According to r2SCAN, Ru-site Pd (next to 3 Ga, 5 Nb and 6 Ru) in Nb₃Ru₄Ga in R3̄m (3.57% Pd) has a density of states within about 0.4 eV of the Fermi level of 0.517 states/eV per atom.
At the r2SCAN+SOC level, Se-site I (site 6 of 8) in ordered Hf₀.₅Zr₀.₅TaSe₄ in Cm (1 in 16) shows a density of states within about 0.4 eV of the Fermi level of 0.362 states/eV per atom.
At the HSE12s level, the neutral Al vacancy (next to 8 Al and 4 Ta) in Ta₄Al₅ in I4/mmm (27-atom cell) shows a density of states within about 0.4 eV of the Fermi level of 0.332 states/eV per atom.
At the MGGAC level, BaPtN in P4₂/mmc shows a density of states within about 0.4 eV of the Fermi level of 0.304 states/eV per atom.
At the r2SCAN level, Ni substituting for Co (6-fold site) in Ta6Co7 in R-3m (1 in 28) shows a density of states within about 0.4 eV of the Fermi level of 1.076 states/eV per atom.
At the optPBE-vdW level, Ni₂Cu₂Al₃ in I4mm shows a density of states within about 0.4 eV of the Fermi level of 0.341 states/eV per atom.
At the PBEsol level, Co-site Cu in inverse Heusler Fe₂CoGe (25% Cu) shows a density of states within about 0.4 eV of the Fermi level of 0.649 states/eV per atom, a spin polarisation near the Fermi level of -16.17 %, a net spin moment of the cell of 19.91 μB and a largest spin moment on one atom of 2.584 μB.
At the r2SCAN+SOC level, Ta₂PdS₆ in C2/m shows a density of states within about 0.4 eV of the Fermi level of 0.105 states/eV per atom.